{"formula": "SrAgH₃", "sg": "Pm3̄m", "xc": "r2SCAN meta-GGA", "density [g/cm³]": 5.27, "cohesive energy [eV/atom]": 2.62, "states at Fermi level [per eV per atom]": 0.036}
{"formula": "BaSnF₆", "sg": "R3̄", "xc": "r2SCAN+rVV10", "highest vibration at Γ, without the longitudinal shift [cm⁻¹]": 578, "strongest Raman line between 120 and 400 cm⁻¹ [cm⁻¹]": 253, "scattering efficiency of the strongest Raman line between 120 and 400 cm⁻¹ [10⁻⁹ per cm and steradian]": 19.4, "scattering efficiency of all the Raman lines between 120 and 400 cm⁻¹, longitudinal ones aside [10⁻⁹ per cm and steradian]": 41.8, "share of the strongest Raman line between 120 and 400 cm⁻¹ in the spectrum's area [%]": 18}